According to HSE06 on r2SCAN geometries, Cd-site Na at the (111) ISF in CdTe (F-43m) (in the q = -1 charge state) (remark: not checked against measurements) has a dopant segregation energy at the site closest to the fault plane, taken from the side of the polar fault with the lower dopant energy, negative values meaning segregation is favored of -0.008 eV and a minimum segregation energy over sites near the planar fault, for the side of the polar fault on which the defect has the lower energy, negative if bound to the fault of -0.011 eV.

At the BEEF-vdW on rescaled rev-vdW-DF2 geometries level, substitutional Mg at the Co site 0.1 Å below the Co/Si-terminated CoSi(100) surface (magnesium relaxes away from the ideal site) (remark: the same calculation in rev-vdW-DF2 missed its lab check on pure metals) shows a segregation energy E<sub>seg</sub> with respect to the same type of site at a depth of 4.3 Å (negative if this site is favoured) of -1.96 eV.

According to PBEsol on rescaled r2SCAN geometries (VASP), gallium on an aluminum site at an antiphase domain boundary lying on (111) in Al<sub>3</sub>Sc (Pm-3m) (R = 1/2[1-10]) (remark: not checked against measurements) has a ΔE<sub>seg</sub> (site adjacent to the fault plane, nearest position, negative = segregation favored) of 0.004 eV and a ΔE<sub>seg</sub> (most favorable site near the fault, negative = segregation favored) of -0.025 eV.

According to r2SCAN+rVV10 on rescaled rev-vdW-DF2 geometries, one molybdenum atom incorporated in MnP-type RhSi at the silicon lattice site 2.6 Å below the (011) surface terminated by silicon (crystal axes b, a, c in order of increasing length) (remark: the same calculation in rev-vdW-DF2 missed its lab check on pure metals; reference state: a whole plane shifted sideways, so it may depend on the slab's size) has a segregation energy E<sub>seg</sub> with respect to the same type of site at a depth of 4.2 Å (negative if this site is favoured) of -0.57 eV.

At the r²SCAN level, Se on Ru's site at the coherent twin boundary on (111) in Ru (Fm-3m) (remark: not checked against measurements; the reference site may not be converged) shows a ΔE<sub>seg</sub> (site adjacent to the fault plane, nearest position, negative = segregation favored) of 0.318 eV and a ΔE<sub>seg</sub> (most favorable site near the fault, negative = segregation favored) of -0.003 eV.

At the PBEsol on r2SCAN geometries level, the H interstitial at a (110) APB in AlAs (F-43m) (after shear displacement parallel to the boundary plane, starting from the ideal structure, defect charge q = +1) (remark: not checked against measurements) shows an E<sub>seg</sub> at the most favorable fault site, negative for attraction to the fault of -1.309 eV.

According to PBEsol on rescaled r2SCAN geometries (VASP), Au-site Cu at the (111) ISF in Au (Fm-3m) (remark: not checked against measurements) has a ΔE<sub>seg</sub> (site adjacent to the fault plane, nearest position, negative = segregation favored) of 0.028 eV and a ΔE<sub>seg</sub> (most favorable site near the fault, negative = segregation favored) of 0.001 eV.

According to PBEsol on rescaled r2SCAN geometries (VASP), substitutional As on the Si site at the (111) extrinsic stacking fault in Si (Fd-3m) (q = 0, including its carrier, as in heavily doped material) (remark: not checked against measurements) has a ΔE<sub>seg</sub> (site adjacent to the fault plane, nearest position, negative = segregation favored) of 0.010 eV and a ΔE<sub>seg</sub> (most favorable site near the fault, negative = segregation favored) of -0.008 eV.